Simulation summary

Within transition-state theory on HSE06-D3(BJ)//r²SCAN+rVV10 (no better than guessing on published processes), the initial uptake of BCl3 with no inhibitor on Ge(100)-(2×1), with one H on each dimer atom versus amorphous SiO2 with 4.1 OH per nm² (precursor at 10 Pa) (remark: r2SCAN+rVV10 missed its lab check on sticking probabilities; first steps on ideal surfaces, not a film's selectivity; one patch of a glass that a learned potential made; the limits are for a further step that takes 1 s or no time; the slab has a lower form; this approach missed its lab check on selectivity) is found to have a lower bound on log10 of the ratio of the uptake rate on H-terminated Ge to that on SiO2 at 400 °C of -10.7, a lower bound on log10 of the ratio of the uptake rate on H-terminated Ge to that on SiO2 at 500 °C of -9.3, a lower bound on log10 of the ratio of the uptake rate on H-terminated Ge to that on SiO2 at 600 °C of -8.2, an upper-bound log10 relative uptake rate on H-passivated Ge with respect to SiO2 at 400 °C of -4.0, an upper-bound log10 relative uptake rate on H-passivated Ge with respect to SiO2 at 500 °C of -3.4 and an upper-bound log10 relative uptake rate on H-passivated Ge with respect to SiO2 at 600 °C of -3.0.